Computed values

Cs₂UO₂(P₂O₇) (space group #59) by r²SCAN + SOC -> spin splitting of the valence band 0.00 meV, spin-splitting coefficient α_VB 0.00 eV Å, spin-splitting energy ΔE (CB) 0.00 meV, k-linear conduction-band spin-splitting coefficient 0.00 eV Å
C₁₆H₂₈N₂NiO₁₀S₄ (space group #2) by r²SCAN + SOC -> spin splitting of the valence band 0.00 meV, spin-splitting coefficient α_VB 0.00 eV Å, spin-splitting energy ΔE (CB) 0.00 meV, k-linear conduction-band spin-splitting coefficient 0.00 eV Å
hydrogen chloride phase III by r²SCAN + SOC -> spin splitting of the valence band 0.00 meV, spin-splitting energy ΔE (CB) 0.00 meV
Li₂HgSnF₈ (space group #65) by r²SCAN + SOC -> spin splitting of the valence band 0.00 meV, spin-splitting coefficient α_VB 0.00 eV Å, spin-splitting energy ΔE (CB) 0.00 meV, k-linear conduction-band spin-splitting coefficient 0.00 eV Å
Sr₄AsSe₂Cl (space group #139) by r²SCAN + SOC -> spin splitting of the valence band 0.00 meV, spin-splitting coefficient α_VB 0.00 eV Å, spin-splitting energy ΔE (CB) 0.00 meV, k-linear conduction-band spin-splitting coefficient 0.00 eV Å
Sr₂V₂O₄(SeO₃)₃ (space group #14) by r²SCAN + SOC -> spin splitting of the valence band 0.00 meV, spin-splitting coefficient α_VB 0.00 eV Å, spin-splitting energy ΔE (CB) 0.00 meV, k-linear conduction-band spin-splitting coefficient 0.00 eV Å
C₉H₇NO₂ (space group #4) by r²SCAN + SOC -> spin splitting of the valence band 0.00 meV, spin-splitting energy ΔE (CB) 0.00 meV
K₂NaAlO₃ (space group #67) by r²SCAN + SOC -> spin splitting of the valence band 0.00 meV, spin-splitting coefficient α_VB 0.00 eV Å, spin-splitting energy ΔE (CB) 0.00 meV, k-linear conduction-band spin-splitting coefficient 0.00 eV Å
Cs3KAu2Bi2 (space group Pm) by r²SCAN + SOC -> spin splitting of the valence band 96 meV, spin-splitting energy ΔE (CB) 64 meV, k-linear conduction-band spin-splitting coefficient 0.88 eV Å
AlSiP (space group #156) by r²SCAN + SOC -> spin splitting of the valence band 0.00 meV, spin-splitting energy ΔE (CB) 0.00 meV
Tl₂CdBr₈ (space group #12) by r²SCAN + SOC -> spin splitting of the valence band 0.00 meV, spin-splitting coefficient α_VB 0.00 eV Å, spin-splitting energy ΔE (CB) 0.00 meV, k-linear conduction-band spin-splitting coefficient 0.00 eV Å
indium(II) sulfide (space group #160) by r²SCAN + SOC -> spin splitting of the valence band 1 meV, spin-splitting energy ΔE (CB) 160 meV